Within rev-vdW-DF2, a two-dimensional (2D) nanosheet of SnGeSe2 (space group Pmc21) (3-layer slab) (remark: doubtful) is found to have an EA of 4.5 eV.